First-principles data

the decomposition of surface-bound CH3CH2CH2CH2 to surface-bound CH3CH2CHCH2 and hydrogen adatom on Rh(211) was studied in harmonic transition-state theory on r2SCAN+rVV10//rev-vdW-DF2 (remark: the same calculation in rev-vdW-DF2 missed its lab check on barriers; the slab's lower magnetic state isn't used), where its log10 of the forward rate constant in s⁻¹ at 200 °C equals 13.0, its log10 of the forward rate constant in s⁻¹ at 300 °C equals 13.1, its log10 of the forward rate constant in s⁻¹ at 400 °C equals 13.1 and its log10 of the reverse reaction rate per site in s⁻¹ at unit coverages and 300 °C equals 6.9.
Within harmonic transition-state theory on RPBE//rev-vdW-DF2, the reaction Ru(acac)* + O* → Ru(CH3C(O)CHC(CH2)O)* + OH* on Ru(10-11) (acac: acetylacetonate) (remark: close to its periodic image, so may depend on the cell's size; the barrier may be too low, as DFT didn't follow the whole path) is found to have a 200 °C forward rate constant per site at unit coverages, log10(k/s⁻¹) of 1.6, a 300 °C forward rate constant per site at unit coverages, log10(k/s⁻¹) of 3.5 and a 400 °C forward rate constant per site at unit coverages, log10(k/s⁻¹) of 4.9.
Within harmonic transition-state theory on RPBE//rev-vdW-DF2, the splitting of SiCl2N(CH3)2* into N(CH3)2* and SiCl2* on the C54-TiSi2(111) surface with silicon as the outermost layer is found to have a log10 of the forward rate constant in s⁻¹ at 200 °C of 8.2, a log10 of the forward rate constant in s⁻¹ at 300 °C of 9.2, a log10 of the forward rate constant in s⁻¹ at 400 °C of 9.9 and a log10 of the reverse reaction rate per site in s⁻¹ at unit coverages and 300 °C of 11.9.
Within harmonic transition-state theory on rev-vdW-DF2, the elementary step SiCl3N(CH3)2* + * → SiCl2N(CH3)2* + Cl* on tetragonal MoSi2(112) with Si termination (remark: this method missed its lab check on barriers; the saddle is mainly another motion than the bond's breaking) is found to have a log10 of the forward rate constant in s⁻¹ at 200 °C of 5.5, a log10 of the forward rate constant in s⁻¹ at 300 °C of 6.7, a log10 of the forward rate constant in s⁻¹ at 400 °C of 7.5, a log10 of the reverse reaction rate per site in s⁻¹ at unit coverages and 300 °C of -5.4 and a log10 of the reactive sticking probability at 300 °C of -3.9.
Al(N(CH3)2)(acac)* → Al(N(CH3)2)* + acac* on Al/Ir-terminated IrAl(110) (acac: acetylacetonate) was studied in harmonic transition-state theory on optB88-vdW//rev-vdW-DF2 (remark: the same calculation in rev-vdW-DF2 missed its lab check on barriers; the saddle has no imaginary mode on a rigid slab; the surface itself rearranges; a much lower path may exist; DFT didn't follow the whole path), where its log10 of the forward rate constant in s⁻¹ at 200 °C equals -5.8, its log10 of the forward rate constant in s⁻¹ at 300 °C equals -2.7, its log10 of the forward rate constant in s⁻¹ at 400 °C equals -0.6 and its log10 of the reverse reaction rate per site in s⁻¹ at unit coverages and 300 °C equals 8.5.
the reaction C2* → 2 C* on Ir(211) was studied in harmonic transition-state theory on r2SCAN+rVV10//rev-vdW-DF2 (remark: the same calculation in rev-vdW-DF2 missed its lab check on barriers), where its log10 of the forward rate constant in s⁻¹ at 200 °C equals -2.6, its log10 of the forward rate constant in s⁻¹ at 300 °C equals 0.1, its log10 of the forward rate constant in s⁻¹ at 400 °C equals 2.1 and its log10 of the reverse reaction rate per site in s⁻¹ at unit coverages and 300 °C equals 0.1.
Within harmonic transition-state theory on optB88-vdW//rev-vdW-DF2, the reaction CHCHCCHCHC* → CHCCHCHC* + CH* on Co(0001) (remark: the same calculation in rev-vdW-DF2 missed its lab check on barriers) is found to have a log10 of the forward rate constant in s⁻¹ at 200 °C of 3.7, a log10 of the forward rate constant in s⁻¹ at 300 °C of 5.4, a log10 of the forward rate constant in s⁻¹ at 400 °C of 6.6 and a log10 of the reverse reaction rate per site in s⁻¹ at unit coverages and 300 °C of 2.5.
the reaction AlH2(Cp)* → AlH2* + (Cp)* on Al-terminated RuAl(100) was studied in harmonic transition-state theory on r2SCAN+rVV10//rev-vdW-DF2 (remark: the same calculation in rev-vdW-DF2 missed its lab check on barriers), where its log10 of the forward rate constant in s⁻¹ at 200 °C equals 3.8, its log10 of the forward rate constant in s⁻¹ at 300 °C equals 5.3, its log10 of the forward rate constant in s⁻¹ at 400 °C equals 6.4, its log10 of the reverse reaction rate per site in s⁻¹ at unit coverages and 300 °C equals 8.5 and its log10 of the reactive sticking probability at 300 °C equals 0.0.